Simulation summary

- tetragonal Ta2Mo2CN (I-4m2, #119), (100) surface, 4.3 Å film: PBEsol surface energy σ 2.32 J/m^2
- monoclinic Al3Ga2Sb5 (C2, #5): SevenNet-l3i5 (machine-learned potential) volume 30.0 Å^3/atom
- tetragonal WMoO6 (P4mm, #99), neutral oxygen vacancy (next to 1 Mo), 32-atom cell: WC (remark: doubtful) cell spin magnetic moment 0.457 μB, highest spin magnetic moment among all atomic sites 0.135 μB
- orthorhombic Li3PS2Se2 (Fmm2, #42), (110) surface, 8.7 Å film: HSE06@PBE (remark: doubtful: the step to a band edge, which was taken from another method's bands, may not hold here) calculated energy gap 3.36 eV